Computed values

According to SevenNet-l3i5 (machine-learned potential), the (100) surface of orthorhombic La2Cu2O5 (Pbam) (10.8-Å-thick slab) has a surface energy of 1.26 J/m2.
At the rVV10 level, an indium substitutional on zirconium in monoclinic ZrS3 (zirconium trisulfide) (P21/m) (on 1 of 8 sublattice sites) shows a substitutional energy of 4.94 eV.
At the r2SCAN level, the (110) surface of tetragonal LaY2In3 (P4/mmm) (5.3-Å-thick slab) shows a surface energy of 0.91 J/m2.
At the TM level, the (11-20) surface of rhombohedral Y2GaTe (R-3m) (10.1-Å-thick slab) shows a WF of 3.18 eV.
At the r2SCAN+D3(BJ)-ATM level, a neutral ruthenium-on-platinum antisite defect (4-fold site) in tetragonal Zr2RuPt3Si4 (P-4m2) (30-atom supercell, referenced to the pure elements) shows a formation enthalpy of 1.12 eV.
At the r2SCAN level, O substituting for C (next to 6 W) in Ti2W3C2N3 (P3m1) (1 in 8) shows an electronic density of states near the Fermi level (within about 0.4 eV) of 0.401 states/eV per atom, a spin polarization ratio near the Fermi energy of -7.15 %, a net spin magnetisation per cell of 4.641 Bohr magnetons and a largest on-site spin moment of 0.416 Bohr magnetons.
At the PBEsol level, a neutral lead-site vacancy in tetragonal CaPb4S5 (I4/m) (30-atom supercell, referenced to the pure elements) shows a formation enthalpy of 2.52 eV.
According to MS-B86bl, HfZrCS (R3m) has an electronic density of states near the Fermi level (within about 0.4 eV) of 0.167 states/eV per atom.
According to PBEsol, monoclinic RaCoN3 (C2/m) has a polycrystalline shear modulus in the Voigt-Reuss-Hill approximation of 11.81 GPa, an isotropic Young's modulus in the Voigt–Reuss–Hill (VRH) scheme of 32.47 GPa, a polycrystalline Poisson's ratio ν (Hill average) of 0.375, a polycrystalline longitudinal elastic wave velocity vl of 3.225 km/s, a polycrystalline transverse sound velocity of 1.444 km/s and a Debye temperature from elastic constants of 181.2 K.
According to HSE06, the (100) surface of monoclinic AgCu9 (C2/m) (12.1-Å-thick slab) has an electronic density of states near the Fermi level (within about 0.2 eV) of 0.250 states/eV per atom.
According to HSE06, Sr3Pd2As3 (Cmcm) has an electronic density of states near the Fermi level (within about 0.4 eV) of 0.281 states/eV per atom.
At the PBEsol level, the (010) surface of monoclinic VHf2NbC4 (C2/m) (4.7-Å-thick slab) shows a WF of 3.90 eV.
According to SCAN, the (11-20) surface of rhombohedral MgPb3SnS5 (R3m) (4.0-Å-thick slab) has an ionization potential (IP) of 5.07 eV.
At the TM level, the (010) surface of orthorhombic ZnInNO (Pmc21) (17.4-Å-thick slab) shows an electron affinity of 5.21 eV.
According to HISS, a bromine substitutional on chlorine in a sheet of CdClI (on 1 of 12 sublattice sites) has a calculated largest gap near EF of 4.398 eV and a calculated occupied-unoccupied gap of 4.398 eV.
According to PBEsol, a neutral hydrogen interstitial in orthorhombic Mo12Ir2PtAl (Pmm2) (32-atom simulation cell) has an electronic density of states near the Fermi level (within about 0.4 eV) of 0.834 states/eV per atom.